DFT results

Sn6S5 in C2/m, monoclinic, +1.6% uniaxial strain along [001], other dimensions held
functional: MVS
density of states within about 0.4 eV of the Fermi level: 0.263 states/eV per atom

Sn2Ag2Ca3P4 in P-3m1, trigonal
functional: HSE06
density of states within about 0.4 eV of the Fermi level: 0.084 states/eV per atom

ZnTe in Pnma, at 0.5 GPa
functional: MS-PBEl
calculated band gap: 1.28 eV
experimental value: ZnTe (F-43m) at ambient pressure: band gap 2.26 eV (bulk)

GaSeF in P6_3mc, hexagonal
functional: TASK
hole mass (harmonic mean over directions): 0.257 m_e

Sc3Ca2S6 in C2/m, monoclinic
functional: r2SCAN
density of states within about 0.4 eV of the Fermi level: 0.314 states/eV per atom
shear modulus (Hill average): 45.98 GPa
Young's modulus (Hill average): 112.2 GPa
Poisson's ratio (Hill average): 0.220
longitudinal speed of sound in a polycrystal: 6.688 km/s
transverse speed of sound in a polycrystal: 4.005 km/s

Sr2Rh2GeSi in P4mm, -2% biaxial strain in the (001) plane
functional: r2SCAN
strain normal to the (001) plane: 2.380 %

Ga4Au3AgO8 in R-3m, rhombohedral
functional: PBEsol
shear modulus (Hill average): 57.95 GPa
Young's modulus (Hill average): 156.0 GPa
elastic constant C11: 252.6 GPa
elastic constant C12: 98.03 GPa
elastic constant C13: 103.8 GPa
elastic constant C33: 452.8 GPa

Ga2Pt2ScSr in P-3m1, trigonal
functional: r2SCAN
bulk modulus: 87 GPa

SnGeSi2N4 in I-4, tetragonal
functional: optB86b-vdW
volume: 12.7 Å³ per atom

HgCdSSe in Ima2, orthorhombic, +3% biaxial strain in the (001) plane
functional: B3LYP
calculated band gap: 1.01 eV

Al2Ni4TiSc in P-6m2, hexagonal
functional: TM
formation energy: -0.52 eV per atom

xenon (Xe) in Im-3m, cubic
functional: PBEsol+D3(BJ)-ATM
electron effective mass: 0.38 electron masses

Ni2TeSe3 in Pm
functional: r²SCAN+D3(BJ)
density: 7.032 g/cm³
mean distance to the nearest neighbour: 2.407 Å

H2V2O5 in C2/m, monoclinic
functional: HSE06
magnetic moment: 0.22 μB per atom

MoCrP2 in P-6m2, hexagonal, P-6m2 order with 6% unlike pairs
functional: r2SCAN
density of states within about 0.4 eV of the Fermi level: 0.488 states/eV per atom
energy relative to the P-6m2 order with 12% unlike pairs: 2.908 meV/atom

V6Ta4GeSi in P-3m1, trigonal, +2% biaxial strain in the (0001) plane
functional: r2SCAN
lattice constant a: 5.045 Å
lattice constant c: 8.218 Å
density: 10.36 g/cm³
mean distance to the nearest neighbour: 2.613 Å
shortest distance from V to its first shell of neighbours: 2.431 Å
longest distance from V to its first shell of neighbours: 2.614 Å

Ba3GeAlSn2 in Imm2, orthorhombic, -1.5% uniaxial strain along [100]
functional: r2SCAN
calculated band gap: 0.00 eV

GaCoRuV in P4mm, tetragonal
functional: PET-OMat-S (machine-learned potential)
remark: without LO-TO splitting
highest zone-center phonon: 294 cm⁻¹

PbLa4AsTe2 in P2/m, monoclinic
functional: r²SCAN+rVV10
volume: 33.4 Å³ per atom

Sr2SI2 in R-3m
functional: LDA
volume: 34.1 Å³ per atom

carbon monoxide (CO) in F-43m, cubic
functional: rev-vdW-DF2
density of states within about 0.2 eV of the Fermi level: 0.287 states/eV per atom
mean Fermi velocity: 4.194 10⁵ m/s
energy relative to the P213 structure: 2510 meV/atom

MnMg3O4 in Pmmm, orthorhombic, -1.6% biaxial strain in the (010) plane
functional: LDA
largest spin moment on one atom: 4.058 μB
magnetocrystalline anisotropy (positive for an easy axis): -0.001 meV/atom
magnetocrystalline anisotropy per volume (positive for an easy axis): -0.012 MJ/m³
orbital moment of the most magnetic element: 0.002 μB
energy relative to the unstrained cell: 5.096 meV/atom
mean in-plane stress, positive in tension: -5.707 GPa

GeSi5 in C222, orthorhombic
functional: SG4
volume: 20.2 Å³ per atom

InAuPdZr in F-43m, cubic, +2% biaxial strain in the (111) plane
functional: r²SCAN-L
density of states within about 0.2 eV of the Fermi level: 0.466 states/eV per atom
mean Fermi velocity: 5.583 10⁵ m/s
energy relative to the unstrained cell: 10.26 meV/atom
mean in-plane stress, positive in tension: 4.294 GPa